Simulation summary

PET-MAD-S 1.6 (machine-learned potential) run on H₆K₂Pd (Fm-3m) (remark: without LO-TO splitting) finished: maximum zone-center phonon frequency (no LO-TO splitting) = 2019 cm⁻¹
MACE-MPA-0 (machine-learned potential) run on Rh2In3 (P-3m1) (remark: without LO-TO splitting) finished: maximum zone-center phonon frequency (no LO-TO splitting) = 175 cm⁻¹
MS-B86bl run on Ti5Mo3 (P4/mmm), -1.5% uniaxial strain along [001] finished: density of states within about 0.2 eV of the Fermi energy = 1.541 states/eV per atom
DFT (r2SCAN) run on C₃Si₇ (Cm), +0.8% biaxial strain in the (001) plane finished: volume = 13.7 A^3/atom
DFT (PBEsol) run on Hg7STe6 (I-4m2) finished: volume = 33.2 A^3/atom
DFT (r2SCAN) run on Ge₂NiPt (Pm), -2.4% biaxial strain in the (100) plane finished: lattice parameter a = 6.181 Å, lattice constant b = 3.495 Å, c-axis lattice parameter = 10.82 Å, density = 11.33 g/cm^3, average nearest-neighbor distance ⟨dNN⟩ = 2.397 Å, shortest Ge–neighbor distance in the first coordination shell = 2.354 Å
r²SCAN+rVV10 run on CsCoS2 (R3m) finished: reciprocal of the direction-averaged inverse hole effective mass = 1.945 m_0
MACE-MPA-0 (machine-learned potential) run on Ba₃O₂P₂Te₆ (P-3m1) finished: C11 = 16.99 GPa, C12 = 29.44 GPa, C13 = 18.37 GPa, C33 = 74.07 GPa, C44 = -12.86 GPa